HISS gives Si3GeS4 [Cm, no. 8] a harmonic mean of the directional hole effective masses of 0.330 m0.
GGA-PBEsol gives Ba2CaB2Se2S4 [P-1, no. 2] a harmonic mean of the directional hole effective masses of 0.650 m0 and an energy relative to the composition-weighted average of Ba2CaB2S6 and Ba2CaB2Se6 in their C2/m forms of 4.424 meV per atom.